Computed values

Q: What does PBEsol give for Al5 As1 P4 (space group R3m, #160)?
A: The n_e − n_o is -0.001.

Task: estimate the HSE06 result for Mo2 N3 Zr1 (space group P-6m2, #187) (keeping the ZrNb2N3 lattice).
Answer: calculated bandgap energy 0.00 eV